{"formula": "Ti4CN", "sg": "F222, no. 22", "xc": "SCAN", "density of states N(E) averaged over approximately EF ± 0.4 eV [states/eV per atom]": 0.524}
{"formula": "ordered Hf0.75Zr0.25O2", "sg": "Amm2, no. 38", "case": "neutral O monovacancy (VO) (site 5 of 6), pure-element reservoirs, 24-atom supercell", "xc": "PBE", "remark": "doubtful", "ΔEf [eV]": 6.01}
{"formula": "HgSbSeS2", "case": "2D sheet", "xc": "PBEsol+D3", "ionisation energy [eV]": 5.70}
{"formula": "Sn2Ge2TeSe7", "case": "2D sheet", "xc": "MACE-MPA-0 (machine-learned potential)", "mixing enthalpy ΔH_mix with respect to SnGeSe4 and SnGeTe4 in the same 2D structure [meV per atom]": 10.19}
{"formula": "Hf2SnSiO8", "sg": "I-4m2, no. 119", "xc": "MACE-MPA-0 (machine-learned potential)", "volume [Å³/atom]": 12.3}
{"formula": "fluorite-type LuH2", "sg": "Fm-3m", "case": "neutral Lu vacancy, 24-atom cell, H-rich", "xc": "PBEsol", "ΔEf [eV]": 1.50}
{"formula": "Hf5NbC6", "sg": "P-3m1", "case": "Sn substituting for Nb, 1 in 4", "xc": "PBEsol", "density of states N(E) averaged over approximately EF ± 0.4 eV [states/eV per atom]": 0.191}
{"formula": "Sc4AlInN6", "sg": "Cm, no. 8", "xc": "MACE-MPA-0 (machine-learned potential)", "bulk modulus [GPa]": 202}
{"formula": "vacancy-ordered double perovskite Cs2PtBr6", "case": "(1 1 0) face, slab thickness = 11.3 Å", "xc": "HSE06@PBE", "electron affinity (EA) [eV]": 4.74}
{"formula": "FeCoP", "sg": "Pnma", "case": "(001) surface, 9.7 Å film", "xc": "PBEsol", "surface energy per unit area [J/m²]": 2.42}
{"formula": "NaH", "sg": "Fm-3m", "case": "Mg substituting for Na, 1 in 16", "xc": "PBEsol", "substitution energy E_sub [eV]": 1.33}
{"formula": "ZrSSe", "sg": "P3m1", "case": "sheet, 3 layers", "xc": "PBE+D3(BJ)", "cleaving energy [J/m²]": 0.45}
{"formula": "Ga3AlP2As2", "sg": "Cm, no. 8", "case": "(0 1 0) face, slab thickness = 3.9 Å", "xc": "PBE", "calculated Eg^dir [eV]": 2.018}
{"formula": "zinc-blende InAs", "case": "P atom occupying an As lattice site (PAs), 1/16 substitution", "xc": "PET-OMat-S+D3(BJ) (machine-learned potential)", "substitution energy E_sub [eV]": -0.01}
{"formula": "ZrNiGe2", "sg": "Pmn21, no. 31", "xc": "RPBE", "density of states N(E) averaged over approximately EF ± 0.2 eV [states/eV per atom]": 0.449}
{"formula": "MoSeTe", "sg": "P3m1, no. 156", "case": "2D sheet, 2-layer", "xc": "HSE06@PBE", "ionisation energy [eV]": 4.37}
{"formula": "rock-salt PbTe", "sg": "Fm-3m, no. 225", "case": "(1 1 0) face, slab thickness = 6.8 Å", "xc": "revPBE", "remark": "doubtful: it includes the strain energy of another functional's geometry", "surface energy per unit area [J/m²]": 0.35}
{"formula": "MoSiC2", "sg": "P3m1, no. 156", "case": "(11-20) face, slab thickness = 6.2 Å", "xc": "PBE", "WF [eV]": 4.53}
{"formula": "hexagonal close-packed Pd", "case": "(10-10) face, slab thickness = 18.8 Å", "xc": "revPBE", "density of states N(E) averaged over approximately EF ± 0.2 eV [states/eV per atom]": 2.195}
{"formula": "BaSi6N8O", "sg": "Imm2, no. 44", "case": "neutral Si monovacancy (VSi) (next to 4 N), pure-element reservoirs, 32-atom supercell", "xc": "PET-OMat-S (machine-learned potential)", "ΔEf [eV]": 10.97}
{"formula": "VMoN2", "sg": "P-3m1", "case": "neutral Mo-on-V antisite, 36-atom cell, from the pure elements", "xc": "PBEsol", "ΔEf [eV]": 1.54}
{"formula": "SrSnP", "case": "(001) thin film, roughly 9 angstroms thick, using the ordered phase's crystallographic axes", "xc": "PBEsol", "WF [eV]": 4.60}
{"formula": "NiFe", "case": "(101) thin film, thickness ~8 Å, Pt replacing the outermost Fe atoms", "xc": "PBE", "total magnetic moment per atom [μ_B/atom]": 1.08}
{"formula": "zinc-blende CdSe", "case": "(1 1 0) face, slab thickness = 12.9 Å", "xc": "BLYP+D3(BJ)", "surface energy per unit area [J/m²]": 0.61}